HISS + one-dimensional multiphonon theory with HSE06 coupling predicts that interstitial hafnium in monoclinic HfO2 (net spin 1 μB at charge +1 and 0 μB at charge 0, in a metastable form at charge 0) (remark: near or past the s-wave limit, so it only shows fast capture; such values missed their lab check badly, and real capture can be far faster) has a direct non-radiative multiphonon capture cross-section for electrons at 300 K, defect initially in charge state +1 of 3.2e-13 cm².